DFT results

Formula & Symmetry & System & Method & Remark & Surface energy [J/m2] \\
\hline
MnAuAg & I4mm & (100) surface, 8.3 Å film & HSE06 hybrid DFT & doubtful: it includes the strain energy of another functional's geometry & 1.15 \\
CdZnS2 & P-4m2 & (100) surface, 9.8 Å film & DFT-LDA & doubtful: it includes the strain energy of another functional's geometry & 0.65 \\